Computed values

* gas-phase electron-impact dissociative ionization Pt(OAc) + e⁻ → OAc⁺ (rearranged) + Pt + 2e⁻: B2GP-PLYP-D3(BJ)//ωB97X-D3(BJ) (remark: not checked against measurements; a ground state's spin is unsure) thermodynamic threshold (T = 0 K) 10.54 eV
* low-density a-InGaZnO4 (ρ = 5.53 g/cm³), O atom (neighbours Ga at 1.82 Å (which has 4 O), Ga at 1.86 Å (5 O), Zn at 2.07 Å (5 O)), defect-free, quenched sample 2, 1 eV broadening, energy scale calibrated to ZnO's measured peak: LAK with a full core hole on r2SCAN geometries (remark: such values missed their lab check; a learned potential made the glass) oxygen K-edge photoabsorption onset (defined by σ reaching 0.25 Mb) 532.28 eV, intensity-weighted mean energy of the O K-edge absorption (528–548 eV) 538.81 eV, energy of the 1st of 2 peaks in the oxygen K-edge X-ray absorption spectrum 535.2 eV, absorption peak position E_peak at the O K edge (peak 2 of 2) 542.6 eV
* cubic GaAs [#216], in hydrostatic tension: DFT (r2SCAN) lowest acoustic tensor eigenvalue ρv² at 12% average linear strain 19.6 GPa
* Cu(111) with adsorbed HF and no other surface species or termination layer, coverage 1.14 per nm², intact: r2SCAN+rVV10 minimum non-bonding separation of adsorbate F from surface Cu 2.62 angstrom, largest Δr(F–H) upon adsorption 0.013 angstrom
* tetragonal (P42/nmc) HfO2 with Ca on 9.38% of the cation sites and compensating vacancies on 4.69% of the O sites, stress-free, one quasi-random Hf29Ca3O61 cell: DFT (r2SCAN) (remark: the same calculation in r2SCAN+rVV10 missed its lab check; the tetragonal cell is distorted, and is tetragonal only on average; the cell is held, and may deform if free; nearer to cubic than to tetragonal) mean strain-clamped static permittivity, electronic plus ionic 24.2, lowest eigenvalue of the clamped static dielectric tensor 20.7, middle eigenvalue of the static dielectric tensor at fixed strain 24.7, maximum principal value of the clamped static dielectric tensor (constant strain) 27.0
* one Rh atom adsorbed on (2×1)-O/Mo(110) with 1/2 ML O at 3-fold hollow sites: r2SCAN+rVV10 (remark: this method missed its lab check on metal adatoms; one such structure, met by chance) Ead from the free atom, after surface incorporation or rearrangement -4.997 eV
* ClF3/Ge(100)-(2×1)-Cl (one Cl bonded to each dimer atom), coverage 0.78 per nm², reacted: split into Cl (on Ge) and 3 × F (on Ge), 3 Cl-F bonds opened: HSE06-D3//r2SCAN+rVV10 (remark: not checked against measurements; other products may be lower) reactive adsorption energy from the gas (negative if exothermic) -7.40 eV
* reaction 3/4 [Al(N(CH3)2)3]2(g) + IrCl(CO)3(g) → IrAl(s) + 1/2 Al(N(CH3)2)Cl2(g) + 4 CH3NCH2(g) + 3 CO(g) + 2 H2(g): optB88-vdW//rev-vdW-DF2 (remark: this method missed its lab check, putting depositions too far uphill) ΔEel for the reaction 6.43 eV, Gibbs free energy of reaction at 200 °C and 1 bar partial pressure of each gas -0.05 eV, Gibbs free energy of reaction at 300 °C and 1 bar partial pressure of each gas -1.22 eV, Gibbs free energy of reaction at 400 °C and 1 bar partial pressure of each gas -2.37 eV
* wurtzite-type ZnO with sodium substituted on 4.17% and aluminum on 4.17% of the cation sites, stress-free, one quasi-random Zn44Na2Al2O48 cell, single domain: DFT (PBEsol) (remark: not checked against measurements) elastic modulus C11 196 GPa, elastic modulus C12 118 GPa, elastic modulus C13 104 GPa, elastic modulus C33 206 GPa, elastic modulus C44 36 GPa
* diamond cubic Si, substitutional Be, charge -2: DFT (r2SCAN) (remark: such values missed their lab check; one k-point can split like atoms by about 0.3 eV; the frozen core may make Si's shifts 10 to 20% too large) average change in silicon 2p binding energy from its perfect-crystal value for 4 atoms 2.2 Å from the defect center (initial-state approximation) -1.23 eV, average change in silicon 2p binding energy from its perfect-crystal value for 12 atoms 3.8 Å from the defect center (initial-state approximation) -0.65 eV
* gaseous Ti(NEtMe)4, name: tetrakis(ethylmethylamido)titanium: ωB97X-D3(BJ) Hirshfeld charge on Ti 0.49 e, Hirshfeld charge on each ethylmethylamido ligand -0.12 e
* an O vacancy in amorphous In2O3, 180-atom sample no. 5: HSE06 (relaxed in HSE06) + transition-state theory with r2SCAN prefactors (remark: a learned potential made the glass; not checked against measurements) Ea(D) of the defect (q = +2, 100–400 °C) 1.14 eV, log D0 (base 10, D0 in cm²/s) from the Arrhenius relation D = D0 exp(-Ea/kT), q = +2, 100 to 400 °C -1.6